DFT results

rev-vdW-DF2 run on loss of one H atom from adsorbed (CH₃)₃CNH₂ to the Mo(110) surface, leaving CH₃C(CH₂)(CH₃)NH₂* and H*, at a CH₂CHCH₂ precoverage of 2.7 per nm², 1.12 nm² cell finished: length of the breaking C-H bond in the transition state = 1.50 Å, absolute value of the transition-state imaginary frequency, frozen slab = 1143 cm-1, transition-state net Bader charge of the adsorbate = -0.37 e, ΔZPE‡ (forward) = -0.16 eV